Calculated properties

## amorphous SiO2 with 4.1 OH per nm², reaction O-H* + HfCp2Cl2 → O-Hf(C5H5)2Cl* + HCl (HfCp2Cl2 = dichlorobis(cyclopentadienyl)hafnium) at a full inhibitor layer of bis(dimethylamino)dimethylsilane (bound by SiMe2(NMe2)2 + H* → SiC4H12N* + C2H7N; 2.1 per nm²), less one molecule per cell,, 1.45 nm² cell
r2SCAN+rVV10 results
remark: one patch of a glass that a learned potential made; the reference layer relaxed to a lower form; the slab has a lower form
net Bader charge of the reacting O atom at the TS: -1.50 e
net Bader charge of the reacting H atom at the TS: 0.60 e
net Bader charge of the reacting Hf atom at the TS: 2.29 e
net Bader charge of the reacting Cl atom at the TS: -0.70 e

## AlN (space group P63mc), Ga_Al at the inversion domain boundary with the IDB* structure on the (10-10) plane, charge 0
HSE06 on r2SCAN geometries results
remark: not checked against measurements
segregation energy at the site closest to the fault plane (negative = bound): 0.046 eV
E_seg at the most stable site near the fault, negative for binding: -0.001 eV